First-principles data

Compound & Space group & Case & Functional & Remark & Result \\
\hline
Co2CuAl3 (101) & P4/mmm & 8.1 Å film & HSE12s & - & spin polarisation in the vicinity of the Fermi level 6.33 %; max. atomic spin moment m_s 1.858 μ_B \\
SnGe3 (001) & Cmcm & 4.2 Å film, hydrogen-capped & HISS & doubtful: this k-mesh is coarse for a metal & ionization potential 5.44 eV \\
Ag3PS4 & Pmn21 & Bi substituting for Ag (site 1 of 2), 1 in 12 & rev-vdW-DF2 & doubtful: it includes the strain energy of another functional's geometry & energy of substitution 0.47 eV \\
Ru3PtCu2Al2 & Fmmm & - & WC & - & near-Fermi-level density of states (DOS, window half-width ≈ 0.4 eV) 0.864 states/eV per atom \\
Pb2Sn2S3Te (100) & P-1 & 6.9 Å film & HISS & doubtful: the cells may differ in a second way, such as a distortion that only some of them made, so their differences needn't come from the stated change & E_vac − E_CBM 4.79 eV \\
Cd3Hg3S2Te4 & Pm & Cl dopant on a Te site (Cl_{Te}) (site 2 of 4), 1 in 8 & PET-MAD-S 1.6 (machine-learned potential) & - & energy of substitution -0.64 eV \\
Ti2PdSi2 & C2/m & - & r²SCAN+rVV10+SOC & - & near-Fermi-level density of states (DOS, window half-width ≈ 0.4 eV) 0.574 states/eV per atom \\
SnGe4Si7 & P3m1 & neutral Si vacancy (site 2 of 7), 36-atom cell & HSE06 hybrid DFT & doubtful: the moment doesn't fit the electron count, so bands are partly filled on this k-mesh & computed highest occupied to lowest unoccupied eigenvalue gap 0.000 eV; total spin moment per cell 1 μ_B; max. atomic spin moment m_s 0.136 μ_B \\
Y2Ti2O5S2 (YTOS) & I4/mmm & (101) slab, 7.4 Å film & HSE06 hybrid DFT & - & E_vac − E_CBM 3.14 eV \\
ZrMn4In & F-43m & Nb substituting for Zr, 1 in 4 & PBEsol+DMFT & - & largest long-lived d-shell local moment in the paramagnetic state 1.158 μ_B; maximum short-time (τ = 0) d-shell moment 2.317 μ_B \\
La2AlInSe4 & Pm & - & DFT (PBEsol) & - & formation energy referenced to the Pmc21 phases of LaInSe2 and LaAlSe2 6.603 meV per atom \\
H6AlO4I & C2/c & Ge dopant on an Al site (Ge_{Al}), 1 in 4 & HSE06 hybrid DFT & - & a 9.663 Å; b-axis length 14.46 Å; lattice constant c 5.244 Å; average of the 6 shortest interatomic distances from the doping site 2.111 Å; relative variation of the volume per atom 3.320 % \\